Computed values

* SrPd2Au4 (space group I4/mmm): hybrid DFT (HSE06) density of states within about 0.2 eV of the Fermi level 0.242 states/eV per atom
* 2H-VS2: rVV10 density of states within about 0.2 eV of the Fermi level 0.412 states/eV per atom, spin polarisation near the Fermi level -53.47 %, largest spin moment on one atom 0.786 μB
* GaTi2In3Pd6 (space group Cmmm, orthorhombic): r²SCAN+SOC density of states within about 0.4 eV of the Fermi level 0.460 states/eV per atom
* InNb2C (space group R-3m, rhombohedral): DFT (PBEsol) resistivity times mean free path, ρλ (in the basal plane) 13.54 10⁻¹⁶ Ω m², resistivity times mean free path, ρλ (along c) 13.24 10⁻¹⁶ Ω m²
* Sc2Si4O11 (space group P-1), on the lattice of Al2Si4O11: sX-LDA theoretical smallest direct gap 5.799 eV
* CaGeSeO6 (space group P312): SevenNet-0 (machine-learned potential) volume 12 Å³ per atom
* Cd5PbTe2S4 (space group P1, triclinic): PBEsol+D3(BJ) formation energy -0.5 eV per atom
* Cs2ZnF5 (space group P4/mmm): WC (remark: doubtful: the average over energy may be far from the value at the Fermi level itself, and can even change the other way) density of states within about 0.2 eV of the Fermi level 0.873 states/eV per atom
* W3Cr (space group Pm-3n): DFT (r2SCAN) (remark: doubtful) density of states within about 0.2 eV of the Fermi level 0.371 states/eV per atom
* Al2Pd3 (space group I4/mmm, tetragonal): LAK density of states within about 0.2 eV of the Fermi level 0.300 states/eV per atom
* HfBaAs2O8 (space group C2/m, monoclinic): DFT (r2SCAN) (remark: doubtful) hole mass (harmonic mean over directions) 3.655 m_e
* CaGaN (space group P4/nmm): MACE-MPA-0 (machine-learned potential) formation energy -0.8 eV per atom